r2SCAN+rVV10 run on C5H11Cl3GaN (space group P-1) finished: Vzz at the N nucleus = -4.15 ×10²¹ V/m², asymmetry parameter of the electric field gradient at N = 0.23, abs(CQ) for N = 2.05 MHz, maximum nitrogen nuclear quadrupole resonance (NQR) frequency = 1.66 MHz, Vzz at the Ga nucleus = 1.24 ×10²¹ V/m², asymmetry parameter of the electric field gradient at Ga = 0.54
r2SCAN run on V-Mo compound VMo5 (space group Cmmm, no. 65) finished: Vzz at the V nucleus = -0.19 ×10²¹ V/m², asymmetry parameter of the electric field gradient at V = 0.19, abs(CQ) for V = 0.239 MHz, maximum vanadium nuclear quadrupole resonance (NQR) frequency = 0.051 MHz
r2SCAN run on ordered Hf2.5Zr0.5N2 (space group C2/m, no. 12) finished: Vzz at the Zr nucleus = -4.55 ×10²¹ V/m², asymmetry parameter of the electric field gradient at Zr = 0.18, abs(CQ) for Zr = 19.3 MHz, maximum zirconium nuclear quadrupole resonance (NQR) frequency = 5.77 MHz
r2SCAN+U run on K2SrPuF8 (potassium strontium plutonium fluoride) (space group I-4m2, no. 119) finished: Vzz at the Sr nucleus = 1.49 ×10²¹ V/m², asymmetry parameter of the electric field gradient at Sr = 0.70, abs(CQ) for Sr = 11.0 MHz, maximum strontium nuclear quadrupole resonance (NQR) frequency = 1.75 MHz, Vzz at the F nucleus = 5.32 ×10²¹ V/m², asymmetry parameter of the electric field gradient at F = 0.04
r2SCAN+rVV10 run on C3H9AlCl2OSi (space group P2_1/c, no. 14) finished: Vzz at the Al nucleus = 2.22 ×10²¹ V/m², asymmetry parameter of the electric field gradient at Al = 0.05, abs(CQ) for Al = 7.86 MHz, maximum aluminum nuclear quadrupole resonance (NQR) frequency = 2.36 MHz, Vzz at the Si nucleus = 8.31 ×10²¹ V/m², asymmetry parameter of the electric field gradient at Si = 0.06
r2SCAN run on Sc2MgCrC (scandium magnesium chromium carbide) (space group P4/mmm, no. 123) finished: Vzz at the C nucleus = -2.26 ×10²¹ V/m², asymmetry parameter of the electric field gradient at C = 0.00
r2SCAN+rVV10 run on K3CeBi3S8 (potassium cerium bismuth sulfide) (space group R-3m, no. 166) finished: Vzz at the Bi nucleus = -4.29 ×10²¹ V/m², asymmetry parameter of the electric field gradient at Bi = 0.75, abs(CQ) for Bi = 43.7 MHz, maximum bismuth nuclear quadrupole resonance (NQR) frequency = 6.95 MHz
r2SCAN+U run on Zn2Cr3O8 (zinc chromium oxide) (space group P-1, no. 2) finished: Vzz at the Zn nucleus = 3.40 ×10²¹ V/m², asymmetry parameter of the electric field gradient at Zn = 0.93, abs(CQ) for Zn = 10.0 MHz, maximum zinc nuclear quadrupole resonance (NQR) frequency = 2.68 MHz
r2SCAN run on Au8Ga2Si (space group C2/m) finished: Vzz at the Ga nucleus = -3.30 ×10²¹ V/m², asymmetry parameter of the electric field gradient at Ga = 0.39, abs(CQ) for Ga = 13.6 MHz, maximum gallium nuclear quadrupole resonance (NQR) frequency = 7.00 MHz, Vzz at the Si nucleus = 2.52 ×10²¹ V/m², asymmetry parameter of the electric field gradient at Si = 0.67
r2SCAN+rVV10 run on Ba7SeS5 (space group Cmcm) finished: Vzz at the Se nucleus = 4.65 ×10²¹ V/m², asymmetry parameter of the electric field gradient at Se = 0.42
r2SCAN run on orthorhombic lithium magnesium nitride finished: Vzz at the Li nucleus = 0.17 ×10²¹ V/m², asymmetry parameter of the electric field gradient at Li = 0.25, abs(CQ) for Li = 0.164 MHz, maximum lithium nuclear quadrupole resonance (NQR) frequency = 0.083 MHz, Vzz at the Mg nucleus = -0.98 ×10²¹ V/m², asymmetry parameter of the electric field gradient at Mg = 0.60
r2SCAN run on NSiTa3 (space group Cmcm, no. 63) finished: Vzz at the Si nucleus = 1.20 ×10²¹ V/m², asymmetry parameter of the electric field gradient at Si = 0.01, Vzz at the N nucleus = -1.92 ×10²¹ V/m², asymmetry parameter of the electric field gradient at N = 0.76, abs(CQ) for N = 0.950 MHz, maximum nitrogen nuclear quadrupole resonance (NQR) frequency = 0.894 MHz